According to SevenNet-l3i5 (machine-learned potential), Fe2SeTe (space group P-6m2) (+3% uniaxial strain along [1-100]) has a strain energy of 4.895 meV atom⁻¹ and a uniaxial stress (tension positive) of 3.109 GPa.
According to DFT (PBEsol), cubic MgAu3 (space group No. 221) has a formation energy of -0.41 eV atom⁻¹.